Computed values

Task: estimate the optB88-vdW//rev-vdW-DF2 result for IrF₆(ads) → IrF₅(ads) + F(ads) on Ir(111) at a B precoverage of 21.3 nm⁻² (slab area 1.03 × 10⁻¹⁴ cm² per cell) (remark: the same calculation in rev-vdW-DF2 missed its lab check on clean surfaces' barriers; the surface itself rearranges; the search may have missed a lower arrangement of the layer).
Answer: energy of the activated complex relative to the reactant in the gas phase -4.87 eV